DFT results

| Formula | Symmetry | System | Method | Remark | Result |
|---|---|---|---|---|---|
| cubic MgCuP(110) surface | #216 | 10.2 Å thick film | optB88-vdW | - | calculated min. direct gap 0.416 eV |
| tetragonal Cu2MnSiS4 | #121 | Ga_Si, sublattice concentration 1/5 | r²SCAN | - | unit-cell parameter a 5.350 angstrom; cell parameter along the c axis 10.33 angstrom; ⟨d⟩ from the doped site to its 4 NNs 2.278 angstrom; relative change in volume per atom 0.667 % |
| orthorhombic Zr2TiN(100) surface | #71 | 4.9 Å thick film | LDA | - | average DOS within approximately ±0.2 eV of the Fermi level 0.958 states/eV per atom |
| LiYbO2 | - | (001)-oriented film, t ≈ 7 Å, outermost Yb atoms replaced with Y | PBEsol | 4f levels left out | average DOS within approximately ±0.2 eV of the Fermi level 1.223 states/eV per atom |
| cubic PuAl2 | #227 | neutral Al_Pu, calculated in a cell of 24 atoms | AM05 | doubtful: the moment doesn't fit the electron count, so bands are partly filled on this k-mesh | M_tot per cell 5.894 μ_B; max. atomic spin moment ms 5.015 μ_B |
| MgTaRuCo | F-43m | Ir substituting for Co, 1 in 8 | LDA | - | average DOS within approximately ±0.4 eV of the Fermi level 0.330 states/eV per atom |
| monoclinic Sr2PbSnO6 | #14 | - | HSE06 | - | unit-cell parameter a 5.779 angstrom; b-axis lattice constant 5.852 angstrom; cell parameter along the c axis 10.03 angstrom; D_calc 7.152 g cm⁻³; nearest-neighbor distance averaged over all atoms 2.161 angstrom; ∠(a, c) of the conventional cell 125.1 degrees |
| monoclinic RuPS(100) surface | #14 | 16.0 Å thick film | rev-vdW-DF2 | doubtful: it includes the strain energy of another functional's geometry | E_surf 1.5 J m⁻² |
| rhombohedral LaFAt2 | #160 | - | PET-MAD-S 1.6+D3(BJ) (machine-learned potential) | without LO-TO splitting | highest optical phonon frequency at Γ 241 cm^-1 |
| monoclinic Sb4S3SeTe2 | #8 | Bi_Sb (next to 6 Te), sublattice concentration 1/12 | HSE06+D3(BJ) | - | calculated largest Eg near the Fermi energy 0.535 eV; calculated E_gap (HOMO-LUMO) 0.535 eV |
| hexagonal MgCu2 | #194 | - | r²SCAN | - | unit-cell parameter a 4.943 angstrom; cell parameter along the c axis 7.967 angstrom |
| trigonal Ca2MgS3 | #164 | - | MS0 | - | electron effective mass m* 0.46 m_0 |
| GdFeO3-type YVO3 | - | Br_O (4-fold site), sublattice concentration 1/24 | r2SCAN+D3(BJ) | - | M_tot per cell 17 μ_B; max. atomic spin moment ms 1.767 μ_B |
| hexagonal Zr2In | #194 | - | AM05 | - | average DOS within approximately ±0.4 eV of the Fermi level 1.061 states/eV per atom |
| Au12Ag3Ga | P4/mmm | - | PBEsol | - | average DOS within approximately ±0.4 eV of the Fermi level 0.318 states/eV per atom |
| RuPt2Ni2Al5 | P4mm | - | TASK | - | average DOS within approximately ±0.2 eV of the Fermi level 0.327 states/eV per atom |
| orthorhombic LaZn2GaAl(010) surface | #44 | 10.5 Å thick film | r2SCAN+SOC | - | E_surf 1.3 J m⁻² |
| trigonal In2Te | #164 | - | OFR2 | doubtful | average DOS within approximately ±0.4 eV of the Fermi level 0.280 states/eV per atom |
| hexagonal Nb4InGaB2 | #187 | Ge_Ga, sublattice concentration 1/4 | PBEsol | - | average DOS within approximately ±0.4 eV of the Fermi level 0.344 states/eV per atom |
| tetragonal TiRhCu2 | #123 | neutral V_Cu, 32-atom supercell, referenced to the pure elements | SevenNet-l3i5 (machine-learned potential) | - | defect formation energy 0.8 eV |
| cubic elpasolite Cs2KInCl6(110) surface | - | 7.7 Å thick film | HSEsol+SOC | - | calculated min. direct gap 4.890 eV |
| Hf3TiNbN5 | R3m | neutral Nb vacancy, 40-atom cell | PBEsol | - | average DOS within approximately ±0.4 eV of the Fermi level 0.328 states/eV per atom |
| cubic Ti2Ir6B | #225 | neutral V_B, calculated in a cell of 36 atoms | LDA | - | average DOS within approximately ±0.4 eV of the Fermi level 0.366 states/eV per atom |
| orthorhombic TlSbO4(100) surface | #65 | 13.7 Å thick film | TM | doubtful: it includes the strain energy of another functional's geometry | E_surf 1.8 J m⁻² |
| AgCu3 | R-3m | (11-20) surface, 5.3 Å film | PBEsol | - | E_surf 1.5 J m⁻² |
| Ag7Te3Se | Cm | neutral Ag vacancy (site 5 of 5), 33-atom cell | PBEsol | - | mean outward NN displacement Δr around the defect -0.107 angstrom; largest displacement magnitude among host-lattice atoms 0.660 angstrom |
| NiTe2V2O10 | P-1 | neutral O vacancy (next to 1 Ni and 2 Te), 30-atom cell | PBEsol | - | calculated E_gap (HOMO-LUMO) 0.145 eV |
| HgZn2Se3 | Cc | Au substituting for Hg, 1 in 6 | HSE06 | - | substitutional energy 1.7 eV |
| Ti2Sn | P63/mmc | (10-10) surface, 8.1 Å film | r²SCAN | - | work function Φ 4.2 eV |
| cubic Hf2Zr6ON | #225 | - | HSE12 | - | calculated band gap Eg 0.0 eV |
| Ta2NbSi2 | P4/mbm | (100) surface, 10.0 Å film | PBEsol | - | E_surf 2.7 J m⁻² |
| tetragonal Cs2SbOF5 | #107 | neutral V_F (3-fold site), calculated in a cell of 36 atoms | HSE06 | - | calculated E_gap (HOMO-LUMO) 2.337 eV; M_tot per cell 1 μ_B; max. atomic spin moment ms 0.326 μ_B |